r²SCAN gives Ca2MgAu3 (space group P-3m1) a Bader volume averaged over Ca sites of 13.0 Å^3, a Bader volume averaged over Mg sites of 7.2 Å^3 and a Bader volume averaged over Au sites of 32.3 Å^3. r²SCAN gives CoGeS (space group P21) a Bader volume averaged over Co sites of 10.7 Å^3, a Bader volume averaged over Ge sites of 15.4 Å^3 and a Bader volume averaged over S sites of 16.8 Å^3. r2SCAN+rVV10 gives Ba2RhN (space group I-42d) a Bader volume averaged over Ba sites of 37.2 Å^3, a Bader volume averaged over Rh sites of 30.6 Å^3 and a Bader volume averaged over N sites of 13.5 Å^3. r2SCAN+rVV10 predicts that HgSnI2 (space group R3m) has a Bader volume averaged over Hg sites of 45.3 Å^3, a Bader volume averaged over Sn sites of 24.9 Å^3 and a Bader volume averaged over I sites of 45.1 Å^3.